1. cubic InTi3 in Pm-3n, #223, magnesium replacing indium, 1/8 substitution: r²SCAN+SOC mean density of states in a window of roughly ±0.4 eV centred on E_F 1.341 states/eV per atom
2. rhombohedral Ta2W5 in R-3m, #166: OFR2 mean density of states in a window of roughly ±0.4 eV centred on E_F 0.418 states/eV per atom
3. NbMoC2 in P-62m: HSE06 polycrystalline longitudinal elastic wave velocity v_l 8.231 km/s, polycrystalline shear wave velocity 4.483 km/s, Debye temperature from elastic constants 675.1 K
4. In2AlSb3 in Pmmn, (100) surface, 10.0 Å film: HISS E_vac − E_F 4.3 eV
5. (111)-oriented cubic CrRh3 surface in Pm-3m, #221, film thickness 8.6 Å: r2SCAN net magnetic moment μ 0.6 μ_B/atom
6. Pt5Pd4 in Immm, (010) surface, 16.5 Å film: PBEsol E_vac − E_F 5.3 eV
7. Y3AlC in Pm-3m, Ga substituting for Al, 1 in 8: r2SCAN substitution energy E_sub -0.3 eV
8. (11-20)-oriented hexagonal Au4BaLa surface in P6/mmm, #191, film thickness 7.1 Å: HISS calculated E_g 0.0 eV
9. orthorhombic Ag5Pd in Cmmm, #65, gold replacing palladium, 1/6 substitution: optB88-vdW (remark: doubtful) mean density of states in a window of roughly ±0.4 eV centred on E_F 0.279 states/eV per atom
10. YIn6 in P4/nbm, (100) surface, 9.8 Å film: LDA E_vac − E_F 4.2 eV
11. rhombohedral BrLuO in R-3m, #166, two-dimensional structure, 1-layer-thick film: optB88-vdW calculated min. direct gap 4.105 eV
12. Ba2SH2 in P-3m1, As substituting for S, 1 in 6: r2SCAN substitution energy E_sub 3.3 eV
13. hexagonal BaNiO3 in P6_3mc, #186, gold replacing nickel, 1/6 substitution: HSE06 calculated largest energy gap near the Fermi level 1.281 eV, calculated E_gap (HOMO-LUMO) 1.259 eV, net magnetic moment of the simulation cell (spin only) 1 μ_B, largest single-site spin moment (m_max) 0.804 μ_B
14. MnBiSe2I in C2/m: PBEsol+DMFT (remark: not the ground state) largest persistent d-electron local moment in the paramagnet 4.841 μ_B, largest instantaneous d-shell magnetic moment 4.857 μ_B
15. Li2CaBr4 in C2/m, (110) surface, 12.1 Å film: r²SCAN+D3(BJ) E_surf 0.3 J/m2
16. cubic Ba2MgO6Pt in Fm-3m, #225, tin replacing magnesium, 1/4 substitution: r2SCAN cell parameter a 8.110 Å, mean dopant-site bond length (CN = 6) 2.043 Å, atomic volume change ΔΩ/Ω_0 0.877 %